At the DFT (r2SCAN) level, BiLi$_{2}$Na(111) surface in Fm$\bar{3}$m (remark: may be polar) shows a specific surface energy of 0.60 J/m^2.